First-principles data

The initial uptake of HfCl4 after the inhibitor butanethiol (100 Pa; a layer with a one-molecule gap in each cell wherever it stays) on wurtzite CoO(0001) with 5.7 bridging OH per nm² (a model of cobalt's native oxide) versus amorphous SiO2 with 4.1 OH per nm² (precursor at 10 Pa) was studied in transition-state theory on optB88-vdW//r2SCAN+rVV10 (no better than guessing on published processes) (remark: r2SCAN+rVV10 missed its lab check on sticking probabilities; first steps on ideal surfaces, not a film's selectivity; one patch of a glass that a learned potential made; the slab has a lower form; this approach missed its lab check on selectivity; this method nearly closes the oxide's gap; uptake on oxidised Co is rough), where its decades of uptake selectivity, oxidised Co over SiO2, at 150 °C equals -7.3, its decades of uptake selectivity, oxidised Co over SiO2, at 250 °C equals -6.8 and its decades of uptake selectivity, oxidised Co over SiO2, at 350 °C equals -6.4.